Formula & Symmetry & Case & Theory & Remark & Result \\
\hline
CdCu$_{2}$SiSe$_{4}$ & P$\bar{4}$2m, tetragonal & - & ensemble Monte Carlo (on r²SCAN's valleys corrected by HSE06) & - & maximum drift velocity of electrons 1.09 10⁷ cm/s; field at which electrons reach 90% of their maximum velocity 29 kV/cm; electron mobility along the field by Monte Carlo 470 cm²/(V s); mean velocity of electrons over their first 50 nm at 100 kV/cm 1.83 10⁷ cm/s \\
PbSbO2I & I4mm & - & ensemble Monte Carlo (on r²SCAN's valleys corrected by HSE06) & - & maximum drift velocity of electrons 0.973 10⁷ cm/s; field at which electrons reach 90% of their maximum velocity 300 kV/cm; electron mobility along the field by Monte Carlo 46 cm²/(V s); mean energy of electrons at 100 kV/cm 0.046 eV; mean velocity of electrons over their first 50 nm at 100 kV/cm 0.38 10⁷ cm/s; drift velocity of electrons at 100 kV/cm 0.39 10⁷ cm/s \\
Zn$_{4}$CdO$_{5}$ & I$\bar{4}$m2, tetragonal & - & ensemble Monte Carlo (on r²SCAN's valleys corrected by HSE06) & still rising where the simulation ends & maximum drift velocity of electrons 2.50 10⁷ cm/s \\
HgBeTe2 & I-42d & bands: hse06, direction: fastest, kelvin: 300, field: 100, length: 50, height: 0.6 & ensemble Monte Carlo (on r²SCAN's valleys corrected by HSE06, with an input set by hand) & with an input chosen by hand & maximum drift velocity of electrons 1.28 10⁷ cm/s; field at which electrons reach 90% of their maximum velocity 15 kV/cm; field at the electrons' peak velocity 19 kV/cm; fall of the electrons' velocity between the field of its maximum and twice that field 25 %; drift velocity of electrons at 100 kV/cm 0.80 10⁷ cm/s; mean energy of electrons at 100 kV/cm 0.707 eV \\
rocksalt barium oxide & Fm$\bar{3}$m, cubic & - & ensemble Monte Carlo (on r²SCAN's valleys corrected by HSE06) & still rising where the simulation ends & maximum drift velocity of electrons 1.32 10⁷ cm/s \\
clinopyroxene zinc metasilicate & C2/c, monoclinic & - & ensemble Monte Carlo (on r²SCAN's valleys corrected by HSE06) & still rising where the simulation ends & maximum drift velocity of electrons 2.38 10⁷ cm/s \\
TaCu$_{3}$Se$_{3}$S & R3m, rhombohedral & - & ensemble Monte Carlo (on r²SCAN's valleys corrected by HSE06) & - & maximum drift velocity of electrons 0.34 10⁷ cm/s; field at which electrons reach 90% of their maximum velocity 93 kV/cm; electron mobility along the field by Monte Carlo 62 cm²/(V s); mean energy of electrons at 100 kV/cm 0.082 eV; mean velocity of electrons over their first 50 nm at 100 kV/cm 0.32 10⁷ cm/s; drift velocity of electrons at 100 kV/cm 0.31 10⁷ cm/s \\
Cu2BeGeS4 & I-4 & bands: hse06, direction: fastest, kelvin: 300, field: 100, length: 50 & ensemble Monte Carlo (on r²SCAN's valleys corrected by HSE06) & - & maximum drift velocity of electrons 0.80 10⁷ cm/s; field at which electrons reach 90% of their maximum velocity 95 kV/cm; fall of the electrons' velocity between the field of its maximum and twice that field 9 %; drift velocity of electrons at 100 kV/cm 0.73 10⁷ cm/s; mean energy of electrons at 100 kV/cm 0.079 eV; mean velocity of electrons over their first 50 nm at 100 kV/cm 0.724 10⁷ cm/s \\